Calculated properties

Compound	Space group	System	Functional	Ionization energy [eV]
BaMgBiF	P4/nmm	(102) surface, ending in MgF over Bi, from the bulk band edges	r2SCAN+rVV10	3.73
Cs₃HgCl₅	Pnma, no. 62	(011) slab, Cl-terminated, with Cl and Hg beneath, from the bulk band edges	HSE06	7.65
CoFeO(PO₄)	Pnma, no. 62	(010) slab, terminated by half a layer of Co, with O beneath, from the bulk band edges	r2SCAN+U	6.89
chalcopyrite MgSnP₂	-	(101) slab, terminated by half a layer of P, with Mg, P and Sn beneath, from the bulk band edges	HSE06	5.19
BaSr5Te6	C2/m	(10-1) surface, ending in BaSr5Te6 over BaSr5Te6, from the bulk band edges	r2SCAN+rVV10	4.65
dibarium trisilicate (Ba₂Si₃O₈)	P2₁/c, no. 14	(100) slab, O-terminated, with Ba beneath, from the bulk band edges	HSE06	7.18
Cd₂TeS	I-42d, no. 122	(102) slab, Cd-terminated, with Cd₂Te₂S₂ beneath, from the bulk band edges	r2SCAN+rVV10	5.78
CuInSeS	Cc, no. 9	(010) slab, CuS-terminated, with In beneath, from the bulk band edges	HSE06	5.74